First-principles data

Crystal  Space group  System  expt.  Functional  Remark  Result
B2 PdAl  -  -  PdAl (phase not stated): formation enthalpy -180 kJ/mol  TM  -  formation energy from the elements -0.84 eV per atom
VSe2H  -  two-dimensional structure, 180°-twisted bilayer, Se-on-Se stacking  -  TASK  -  IP 5.77 eV
orthorhombic Au3Sn  Imm2  -  -  r2SCAN  -  optical reflectivity at a wavelength of 589 nm 74.45 %; real refractive index (589 nm) 1.998; extinction coefficient at 589 nm 4.722; real refractive index (193 nm) 1.269; extinction coefficient at 193 nm 1.740
SiGeS4  P-3m1  1 + 1 superlattice  -  LDA  -  formation energy from the elements -0.55 eV per atom
trigonal Cr3Fe3N2  P312  superlattice, 2/2 stacking  -  PBEsol  -  density of states within about 0.4 eV of the Fermi energy 1.029 states/eV per atom; near-EF spin polarization -10.11 %; max. atomic spin moment ms 1.844 μ_B
cubic Li2YAg  F-43m  -  -  HSE06  -  density of states within about 0.4 eV of the Fermi energy 0.818 states/eV per atom
tetragonal SrCu3Si  P4/nmm  -  -  r2SCAN+SOC  -  density of states within about 0.4 eV of the Fermi energy 0.420 states/eV per atom
tetragonal CaPd2GeSi  I4mm  -  -  PBEsol  -  density of states within about 0.4 eV of the Fermi energy 0.518 states/eV per atom
SrCaAg2P2  P-3m1  -  -  HSEsol  -  conduction-band effective mass 0.87 m_0
cubic Hf4C  Pm-3m  -  -  HSE06  doubtful: it includes the strain energy of another functional's geometry  formation energy from the elements -0.28 eV per atom
monoclinic Li2TiCrSe4  P2/m  -  -  MACE-MPA-0 (machine-learned potential)  -  Debye temperature from elastic constants 301.0 K
trigonal NaLaNiCuAs2  P3m1  superlattice, 1/1 stacking  -  r2SCAN+rVV10  -  formation energy from the elements -0.75 eV per atom
monoclinic Ba2La2Cu2Se3S3  Pm  superlattice, 1/1 stacking  -  vdW-DF-cx  -  theoretical band gap 0.84 eV
monoclinic TiVB2  C2/m  superlattice, 2/2 stacking  -  r2SCAN  -  density 5.124 g/cc; average nearest-neighbor distance 2.029 Å; unit-cell parameter a 8.268 Å; b 3.147 Å; unit cell dimension c 6.001 Å; β (conventional cell) 90.02 degrees
tetragonal Ag2AlGaS4  I-4  superlattice, 1/1 stacking  -  HSE06  doubtful: two programs disagree under PBEsol  average nearest-neighbor distance 2.341 Å; unit cell dimension c 10.40 Å; average nearest-neighbor distance around Ga (CN = 4) 2.287 Å
triclinic Ag2SnAsSe2S2  P1  superlattice, 1/1 stacking  -  PET-OMAD-S (machine-learned potential)  -  maximum zone-centre phonon frequency ω_max of the modelled cell 228.4 cm-1